Within DFT-PBE, a N-for-O substitution (NO) (next to 2 W) in RuWO5 (Amm2) (N doping level: 10%) is found to have a D(E) averaged from about 0.4 eV below to about 0.4 eV above EF of 0.286 states/eV per atom.
W substituting for Ta in TaPbSe2 (P-6m2) (25% W) was studied in DFT-PBE, where its D(E) averaged from about 0.4 eV below to about 0.4 eV above EF equals 0.268 states/eV per atom.
Within DFT-r2SCAN, Ti2TaNbSi8 (Pm) is found to have a D(E) averaged from about 0.4 eV below to about 0.4 eV above EF of 0.374 states/eV per atom and a mixing energy relative to TiNbSi4 and TiTaSi4 in the P21/m structure of -0.459 meV/atom.
Co3Ni2Cu (P-3m1) was studied in DFT-PBE, where its D(E) averaged from about 0.4 eV below to about 0.4 eV above EF equals 1.078 states/eV per atom, its degree of spin polarisation around EF equals -65.93 % and its maximum spin magnetic moment on a single atom equals 1.788 Bohr magnetons.
NbWTe4 (P-6m2) was studied in rev-vdW-DF2, where its D(E) averaged from about 0.4 eV below to about 0.4 eV above EF equals 0.474 states/eV per atom.
ZrTi2SnTe8 (P2/m) was studied in PBE+D3(BJ), where its D(E) averaged from about 0.4 eV below to about 0.4 eV above EF equals 0.512 states/eV per atom.
Ge substituting for Si (5-fold site) in SrAuSi3 (I4mm) (1 in 15) was studied in DFT-r2SCAN, where its D(E) averaged from about 0.4 eV below to about 0.4 eV above EF equals 0.249 states/eV per atom.
Within DFT (LDA), ThAu (Cmcm) is found to have a D(E) averaged from about 0.4 eV below to about 0.4 eV above EF of 1.051 states/eV per atom.
A neutral vacant Sn site (VSn) (next to 4 Ge) in Sn2SiGe7 (Cm) (supercell of 30 atoms) was studied in DFT-r2SCAN, where its D(E) averaged from about 0.4 eV below to about 0.4 eV above EF equals 0.213 states/eV per atom.
A neutral Na interstitial in NaLaNi4Si2 (P-6m2) (32-atom cell) was studied in DFT (LDA), where its D(E) averaged from about 0.4 eV below to about 0.4 eV above EF equals 0.641 states/eV per atom.
Ga substituting for Ti (site 2 of 2) in HfTi2VO8 (Cmm2) (1 in 4) was studied in DFT-PBEsol, where its D(E) averaged from about 0.4 eV below to about 0.4 eV above EF equals 0.218 states/eV per atom, its degree of spin polarisation around EF equals 48.93 %, its M_tot per cell equals 1 Bohr magnetons and its maximum spin magnetic moment on a single atom equals 0.696 Bohr magnetons.
Within DFT-r2SCAN, Ag5SnPbO6 (P312) is found to have a D(E) averaged from about 0.4 eV below to about 0.4 eV above EF of 0.116 states/eV per atom.
Neutral interstitial H (H_{i}) in theta-TaN (supercell of 36 atoms) was studied in DFT-PBE, where its D(E) averaged from about 0.4 eV below to about 0.4 eV above EF equals 0.069 states/eV per atom.
Within GFN1-xTB (tight binding), an As-for-Se substitution (AsSe) (site 3 of 6) in NbWSSe3 (P3m1) (As doping level: 4.17%) (remark: doubtful: the cells may differ in a second way, such as a distortion that only some of them made, so their differences needn't come from the stated change) is found to have a D(E) averaged from about 0.4 eV below to about 0.4 eV above EF of 0.632 states/eV per atom.
FePtSb (P-62m) was studied in DFT (LDA), where its D(E) averaged from about 0.4 eV below to about 0.4 eV above EF equals 1.211 states/eV per atom, its degree of spin polarisation around EF equals -60.89 % and its maximum spin magnetic moment on a single atom equals 2.451 Bohr magnetons.
Within DFT-PBE, a Br-for-Se substitution (BrSe) (next to 3 Hf) in TaHfSe4 (P-6m2) (substitution level 1/16) is found to have a D(E) averaged from about 0.4 eV below to about 0.4 eV above EF of 0.551 states/eV per atom.
B substituting for Sn in SnGe (F-43m) (1 in 16) was studied in optB88-vdW (remark: doubtful), where its D(E) averaged from about 0.4 eV below to about 0.4 eV above EF equals 0.120 states/eV per atom.
P substituting for Ge (next to 3 Si and 1 Sn) in SnSi2Ge3 (P3m1) (8.33% P) was studied in DFT (LDA) (remark: doubtful: the average over energy may be far from the value at the Fermi level itself, and can even change the other way), where its D(E) averaged from about 0.4 eV below to about 0.4 eV above EF equals 0.154 states/eV per atom.
Within DFT-r2SCAN, a Ga-for-Si substitution (GaSi) (next to 2 Ni, 1 Pd and 4 Pt) in Pt3Pd2Ni3Si4 (Pm) (substitution level 1/8) is found to have a D(E) averaged from about 0.4 eV below to about 0.4 eV above EF of 0.221 states/eV per atom.
A neutral Hf vacancy in HfZrMo2Si2 (Pmc21) (24-atom cell) was studied in vdW-DF-cx, where its D(E) averaged from about 0.4 eV below to about 0.4 eV above EF equals 0.421 states/eV per atom.
LaZn2AlAs (P4/nmm) was studied in PBE+D4, where its D(E) averaged from about 0.4 eV below to about 0.4 eV above EF equals 0.318 states/eV per atom.
Al3Co (Pm-3m) was studied in MS2, where its D(E) averaged from about 0.4 eV below to about 0.4 eV above EF equals 0.347 states/eV per atom.
Within DFT-r2SCAN, a neutral Nb vacancy in NbMo2 (P-3m1) (27-atom cell) is found to have a D(E) averaged from about 0.4 eV below to about 0.4 eV above EF of 0.638 states/eV per atom.
Within DFT-PBE, Sn substituting for As in Sr2CuAsO6 (Fm-3m) (1 in 4) is found to have a D(E) averaged from about 0.4 eV below to about 0.4 eV above EF of 0.524 states/eV per atom.
A P-for-N substitution (PN) (site 3 of 4) in Ta3Mo3N4 (P4mm) (P doping level: 6.25%) was studied in DFT-PBEsol, where its D(E) averaged from about 0.4 eV below to about 0.4 eV above EF equals 0.348 states/eV per atom.
Within DFT-r2SCAN, a neutral vacant Ga site (VGa) in L12 LuGa3 (supercell of 32 atoms) (remark: doubtful) is found to have a D(E) averaged from about 0.4 eV below to about 0.4 eV above EF of 0.346 states/eV per atom.
Within DFT-r2SCAN, neutral interstitial C (C_{i}) in Y2Ni8GaAl (Cmmm) (supercell of 36 atoms) is found to have a D(E) averaged from about 0.4 eV below to about 0.4 eV above EF of 0.603 states/eV per atom.
Within DFT-PBE, Mg5Al3 (Amm2) is found to have a D(E) averaged from about 0.4 eV below to about 0.4 eV above EF of 0.416 states/eV per atom, a highest Γ-point phonon frequency of the simulation cell of 289.7 cm^-1 and a mixing energy relative to Mg and Al in the P63/mmc structure of 4.342 meV/atom.
Ti4InAlC2 (P-6m2) was studied in DFT (LDA), where its D(E) averaged from about 0.4 eV below to about 0.4 eV above EF equals 0.371 states/eV per atom.
A F-for-C substitution (FC) (site 1 of 2) in W2C (P-31m) (substitution level 1/9) was studied in DFT-PBEsol, where its D(E) averaged from about 0.4 eV below to about 0.4 eV above EF equals 0.597 states/eV per atom.
Within DFT-PBEsol, Sr3Zn4Sb4 (C2/m) is found to have a D(E) averaged from about 0.4 eV below to about 0.4 eV above EF of 0.355 states/eV per atom.
Within DFT-PBEsol, a neutral vacant N site (VN) (next to 6 Mo) in W2Mo3N5 (P-6m2) (supercell of 40 atoms) is found to have a D(E) averaged from about 0.4 eV below to about 0.4 eV above EF of 0.492 states/eV per atom.